Simulation summary

* low-density non-crystalline InGaZnO4 (mass density 5.53 g/cm³), Ga atom (bonded to 4 O; to 5 O without the defect; 3.14 Å from the defect) at an O vacancy holding one H (charge -1; as H on metal; the missing O was bonded to 1 In and 2 Zn; nearest metals Zn at 1.2 Å, In at 1.9 Å, Zn at 2.1 Å, Ga at 3.1 Å and Zn at 3.7 Å): HSE06 on r2SCAN geometries (remark: such values missed their lab check; a learned potential made the glass; metals trap two of the electrons, and in HSE06 such forms are almost never as stable as charge +1; includes a lasting rearrangement of the glass) C_Q(⁷¹Ga) -10.6 MHz